Computed values

## TlMnAlF6 in P312, no. 149, O substitutional on F (O_F), 1 in 18
HISS results
calculated largest spacing between adjacent energy levels near the Fermi level: 4.343 eV
calculated highest occupied to lowest unoccupied eigenvalue gap: 4.343 eV
total magnetic moment per cell: 14 μB
largest atomic spin magnetic moment: 4.483 μB